First-principles data

Q: What does TASK give for W substituting for Zn, with H added, near the a-HfO$_{2}$/a-InGaZn$_{4}$O$_{7}$ interface (2.7 Å into the amorphous InGaZn4O7 from interface 1) (remark: one site in one model; the glass itself may hold the carrier; includes a wider rearrangement of the stack; an unsure charge correction; its depth differs with its charge; not checked against measurements)?
A: The +5/+4 CTL referenced to the VBM of amorphous InGaZn$_{4}$O$_{7}$ is 1.83 eV and the +4/+2 CTL referenced to the VBM of amorphous InGaZn$_{4}$O$_{7}$ is 1.93 eV.

Q: What does DFT-HSE06 give for C substituting for O, with H added, near the a-Al$_{2}$O$_{3}$/a-InGaZn$_{4}$O$_{7}$ interface (0.3 Å into the amorphous Al2O3 from interface 1) (remark: one site in one model; a metastable level; the passivant doesn't stay bonded at the defect; includes a wider rearrangement of the stack; an unsure charge correction; this method missed its lab check)?
A: The +6/+5 CTL referenced to the VBM of amorphous InGaZn$_{4}$O$_{7}$ is 1.78 eV.